Calculated properties

formula & system & method & remark & log10 equilibrium constant (25 °C) \\
\hline
reaction [WO$_{2}$(HPO$_{4}$)(OH)(H$_{2}$O)$_{2}$]⁻ + H$_{3}$PO$_{4}$ ⇌ [WO$_{2}$(H$_{2}$PO$_{4}$)$_{2}$(OH)(H$_{2}$O)]⁻ + H$_{2}$O in aqueous solution & ligand, in any protonation state: phosphate & PBE0-D3(BJ)/SMD//B3LYP-D4 with 12 explicit outer waters & not checked against measurements, and ωB97M-V/SMD's mean absolute error on binding constants is 2.5 log units & -1.8 \\
complexation reaction [Te(HO$_{2}$)(OH)$_{3}$] + H$_{2}$O$_{2}$ → [Te(HO$_{2}$)$_{2}$(OH)$_{2}$(H$_{2}$O)] in water & ligand, in any protonation state: peroxide & DLPNO-CCSD(T)/CBS//B3LYP-D4 plus ωB97M-V/SMD solvation with no outer waters & not checked against measurements, and ωB97M-V/SMD's mean absolute error on binding constants is 9.3 log units & -2.6 \\
[Hf(OH)$_{6}$]²⁻(aq) + C$_{4}$H$_{6}$O$_{5}$(aq) ⇌ [Hf(C$_{4}$H$_{3}$O$_{5}$)(OH)$_{3}$]²⁻(aq) + 3 H$_{2}$O & ligand, in any protonation state: L-malate & r²SCAN-D4/SMD//B3LYP-D4 with no outer waters & not checked against measurements, and ωB97M-V/SMD's mean absolute error on binding constants is 9.3 log units & 24.5 \\
reaction of [Sn(C$_{6}$H$_{4}$O$_{2}$)(OH)$_{2}$(H$_{2}$O)$_{2}$] with C$_{6}$H$_{6}$O$_{2}$ in water to give [Sn(C$_{6}$H$_{4}$O$_{2}$)$_{2}$(H$_{2}$O)$_{2}$] and 2 H$_{2}$O & ligand, in any protonation state: catecholate & PBE0-D3(BJ)/SMD//B3LYP-D4 with no outer waters & not checked against measurements, and ωB97M-V/SMD's mean absolute error on binding constants is 9.3 log units & 1.8 \\
reaction of [CrO$_{2}$(OH)$_{2}$] with C$_{2}$H$_{5}$NO$_{2}$ in water to give [CrO$_{3}$(C$_{2}$H$_{5}$NO$_{2}$)] and H$_{2}$O & ligand, in any protonation state: glycinate & PBE0-D3(BJ)/SMD//B3LYP-D4 with 12 explicit outer waters & not checked against measurements, and ωB97M-V/SMD's mean absolute error on binding constants is 2.5 log units; a species often fell apart among outer waters & 4.8 \\
reaction [WO$_{2}$(C$_{3}$H$_{2}$O$_{4}$)(OH)(H$_{2}$O)]⁻ + C$_{3}$H$_{4}$O$_{4}$ ⇌ [WO$_{2}$(C$_{3}$H$_{3}$O$_{4}$)$_{2}$(OH)]⁻ + H$_{2}$O in aqueous solution & ligand, in any protonation state: malonate & r²SCAN-D4/SMD//B3LYP-D4 with 12 explicit outer waters & not checked against measurements, and ωB97M-V/SMD's mean absolute error on binding constants is 2.5 log units & -4.7 \\
formation of [Sn(C$_{2}$H$_{4}$NO$_{2}$)(OH)$_{5}$]²⁻ from [Sn(OH)$_{6}$]²⁻ and C$_{2}$H$_{5}$NO$_{2}$ in aqueous solution with release of H$_{2}$O & ligand, in any protonation state: glycinate & ωB97M-V/SMD//B3LYP-D4 with 12 explicit outer waters plus a DLPNO-CCSD(T) correction found without them & not checked against measurements, and ωB97M-V/SMD's mean absolute error on binding constants is 2.5 log units & 1.1 \\
reaction [Pt(OH)$_{4}$(H$_{2}$O)$_{2}$] + HSO$_{4}$⁻ + H⁺ ⇌ [Pt(SO$_{4}$)(OH)$_{2}$(H$_{2}$O)$_{3}$] + H$_{2}$O in aqueous solution & ligand, in any protonation state: sulfate & ωB97M-V/SMD//B3LYP-D4 with 12 explicit outer waters plus a DLPNO-CCSD(T) correction found without them & not checked against measurements, and ωB97M-V/SMD's mean absolute error on binding constants is 2.5 log units & 5.0 \\
aqueous equilibrium [Hf(OH)4(H2O)2] + H3P2O7⁻ + H⁺ ⇌ [Hf(H2P2O7)(OH)2(H2O)4] & ligand, in any protonation state: pyrophosphate & LC-ωPBE-D3(BJ)/SMD//B3LYP-D4 with no outer waters and a literature proton hydration energy & not checked against measurements, and ωB97M-V/SMD's mean absolute error on binding constants is 9.3 log units & 18.5 \\